Computed values

tetragonal FeTa4P in P4/mcc (+2.4% (001) biaxial strain) was studied in DFT-r2SCAN (remark: doubtful: two programs disagree under PBEsol), where its RI at 589 nm equals 4.531, its k at 589 nm equals 3.144 and its k at 193 nm equals 2.633.

tetragonal Pt3Co3MoTi in P-4m2 (-1.5% (001) biaxial strain) was studied in DFT-PBEsol, where its a equals 3.681 Å, its c-axis lattice parameter equals 7.700 Å, its crystal density equals 14.42 g/cc, its average nearest-neighbor distance ⟨dNN⟩ equals 2.600 Å, its minimum distance from Pt to its nearest neighbors equals 2.596 Å and its first-shell Pt bond distance (max.) equals 2.733 Å.

TiMo3As8 in Pm was studied in DFT-r2SCAN, where its crystal density equals 7.678 g/cc, its average nearest-neighbor distance ⟨dNN⟩ equals 2.605 Å, its a equals 7.118 Å, its b-axis length equals 3.410 Å, its c-axis lattice parameter equals 8.439 Å and its β (conventional cell) equals 99.10 degrees.

Within DFT-r2SCAN, weberite-type Ag2Te2O7 (+0.75% (001) biaxial strain) (remark: doubtful: the average over energy may be far from the value at the Fermi level itself, and can even change the other way) is found to have a DOS near EF (about ±0.4 eV) of 0.307 states/eV per atom.

Within DFT-r2SCAN, TiSi2O6 in C2 (+3.6% uniaxial strain along [010]) is found to have an a of 9.272 Å, a b-axis length of 5.087 Å, a c-axis lattice parameter of 5.655 Å, a crystal density of 2.490 g/cc, an average nearest-neighbor distance ⟨dNN⟩ of 1.641 Å and a minimum distance from O to its nearest neighbors of 1.619 Å.

Within DFT-r2SCAN, hexagonal PtBi (platinum monobismuthide) in P6_3/mmc (in the PtSb lattice) is found to have a compression modulus of 187 GPa.

Within DFT-HSE06, tetragonal Al2AuCuSe4 in I-4 (2 GPa) is found to have a theoretical band gap of 1.89 eV.

Within PET-MAD-S 1.6 (machine-learned potential), CdSiH6 in R-3 is found to have an atomic volume of 10.3 Å³/atom.

Within evGW0@PBEsol, ZnSn2O5 in C2/c is found to have a theoretical lowest direct band-gap energy E_dir of 2.985 eV.

tetragonal FeMn3Pt4 in I4/mmm (in the Ni4Mn3Fe lattice) was studied in DFT-PBEsol, where its theoretical band gap equals 0.00 eV.

Within WC, tetragonal Co3NbGe2 in P4/mmm is found to have a DOS near EF (about ±0.2 eV) of 0.727 states/eV per atom, a spin polarization P close to the Fermi level of 6.61 %, a largest on-site spin moment of 0.424 μ_B, a magnetocrystalline anisotropy per atom (positive favours an easy axis over an easy plane) of -0.003 meV per atom, a uniaxial magnetocrystalline anisotropy constant Ku (positive for easy axis) of -0.044 MJ/m³ and an orbital magnetic moment of the most magnetic element of 0.020 μ_B.

Within TM, rhombohedral Pt (platinum) in R-3m (-2% (0001) biaxial strain) is found to have a DOS near EF (about ±0.2 eV) of 1.524 states/eV per atom, a mean carrier speed at the Fermi energy of 4.263 10⁵ m/s, an elastic strain energy of 18.01 meV per atom and a mean in-plane stress σ∥ (positive = tensile) of -10.68 GPa.

triclinic C9H5N in P-1 (+1.5% (001) biaxial strain) was studied in r2SCAN+D3(BJ), where its theoretical band gap equals 3.08 eV.

alpha-elemental nitrogen in Pa-3 (under uniaxial strain of -1.2% in the [110] direction) was studied in rev-vdW-DF2, where its elastic strain energy equals -0.108 meV per atom and its tension-positive uniaxial stress equals -0.028 GPa.

orthorhombic RbAsS3 in Immm was studied in DFT-HSE06, where its atomic volume equals 31.2 Å³/atom.

Within DFT-r2SCAN, tetragonal GaNi3Co4 in I4/mmm is found to have a DOS near EF (about ±0.2 eV) of 0.815 states/eV per atom, a spin polarization P close to the Fermi level of -62.48 % and a largest on-site spin moment of 1.829 μ_B.